DFT results

| Crystal | Symmetry | Method | Remark | Result |
|---|---|---|---|---|
| ordered Cd0.375Hg0.25Zn0.375S | P3m1 | GGA-PBEsol | - | m_h* (harmonic average over directions) 0.272 m_e; Hill-averaged shear modulus G_H 20.61 GPa; E_VRH 55.92 GPa; elastic stiffness c11 89.43 GPa; elastic stiffness c12 50.66 GPa |
| Ba2AuP | Fm-3m | r²SCAN | - | m_h* (harmonic average over directions) 0.266 m_e; Hill-averaged shear modulus G_H 23.45 GPa; E_VRH 59.21 GPa; elastic stiffness c11 85.50 GPa; elastic stiffness c12 19.52 GPa |
| Hf2SnPtS8 | C2/m | GGA-PBEsol | doubtful | m_h* (harmonic average over directions) 0.603 m_e |
| Li2CsSb | Amm2 | LMBJ | doubtful | m_h* (harmonic average over directions) 0.517 m_e |
| TiLiCsF6 | P312 | GGA-PBEsol | - | m_h* (harmonic average over directions) 2.425 m_e; Hill-averaged shear modulus G_H 11.31 GPa; E_VRH 29.52 GPa; elastic stiffness c11 43.66 GPa; elastic stiffness c12 18.37 GPa |
| Ga3AlN2P2 | Cmm2 | MGGAC | doubtful: the gap is so narrow that the bands may be inverted | m_h* (harmonic average over directions) 0.406 m_e |
| BiAlCd2O6 | R3 | AM05 | - | m_h* (harmonic average over directions) 1.920 m_e |
| Cs2ZrCl4Br2 | C2/m | DFT-LDA | doubtful | m_h* (harmonic average over directions) 2.735 m_e |
| Hg2BeTe3 | P3m1 | AK13 | - | m_h* (harmonic average over directions) 0.180 m_e |
| Mg2PI | R3m | GGA-PBEsol | - | m_h* (harmonic average over directions) 0.445 m_e |
| Y3SeS2F3 | R32 | r²SCAN | - | m_h* (harmonic average over directions) 0.614 m_e; maximum zone-centre vibrational frequency of the computational cell 378.2 cm^-1; mixing energy relative to YSeF and YSF in the P-6m2 structure 6.743 meV per atom |
| ordered CsBeP0.5As0.5 | P-6m2 | r²SCAN | - | m_h* (harmonic average over directions) 0.374 m_e |
| LuRb3Br5Cl | P1 | r²SCAN | doubtful | m_h* (harmonic average over directions) 2.555 m_e |
| Ga2SeTe2 | Cc | DFT-LDA | - | m_h* (harmonic average over directions) 0.341 m_e |
| Pb4MgSe5 | R3m | SCAN+rVV10 | - | m_h* (harmonic average over directions) 0.704 m_e |
| Cd3Be3SeTe5 | P3m1 | r²SCAN | - | m_h* (harmonic average over directions) 0.362 m_e |
| ZrHfPbBaO6 | Cm | MS-B86bl | doubtful | m_h* (harmonic average over directions) 1.584 m_e |
| PSeBr | R3m | rev-vdW-DF2 | - | m_h* (harmonic average over directions) 0.552 m_e; Hill-averaged shear modulus G_H 15.53 GPa; E_VRH 39.92 GPa; elastic stiffness c11 86.10 GPa; elastic stiffness c12 30.08 GPa |
| Ag2SrS2 | I4/mmm | MS1 | - | m_h* (harmonic average over directions) 0.636 m_e |
| InAsO4 | C2221 | GGA-PBEsol | doubtful: it relaxed to a cell whose proportions differ from the given one's by over 8% | m_h* (harmonic average over directions) 4.497 m_e; Hill-averaged shear modulus G_H 10.32 GPa; E_VRH 24.79 GPa; maximum zone-centre vibrational frequency of the computational cell 863.8 cm^-1; Hill-averaged Poisson ratio 0.201; polycrystalline longitudinal sound velocity 2.434 km/s |
| WLiRbO4 | I-4 | GGA-PBEsol | doubtful | m_h* (harmonic average over directions) 4.477 m_e |
| HfAl2MgO6 | R3 | r2SCAN+D3(BJ)-ATM | doubtful | m_h* (harmonic average over directions) 1.141 m_e |
| ordered Mo0.5W0.5O3 | Cmm2 | r2SCAN+rVV10 | doubtful | m_h* (harmonic average over directions) 1.659 m_e |
| SnGa2ZnN4 | I-42m | r²SCAN | - | m_h* (harmonic average over directions) 0.283 m_e |